Simulation summary

compound	case	method	remark	average interatomic distance in the bonds that stretch [Å]
α-cristobalite SiO₂(101) surface with 4.9 single silanol groups per nm²	band of the O-H stretch of OH bonded to Si (one mode per cell) at the reacting site before the step O-SiMe3* + SiH2(NEt2)2 → O-SiH2(NEt2)* + SiMe3(NEt2) (earlier: SiMe3(NMe2) binds at O-H and loses NMe2 as HNMe2), simulation cell of 1.6 nm²	rev-vdW-DF2	-	0.974
hydrogen-terminated silicon (100)-(2×1) with one hydrogen atom at each end of every dimer	band of the antisymmetric N-C stretch of CH2 bonded to C and N (mixed with the rock of CH3 bonded to C; rock of CH2 bonded to C and N; 6 modes per cell) at the reacting site after the step Si-H* + Hf(NEt2)4 → Si-Hf(NEt2)3* + HNEt2, simulation cell of 1.2 nm²	DFT-PBEsol	the product may have lower forms	1.449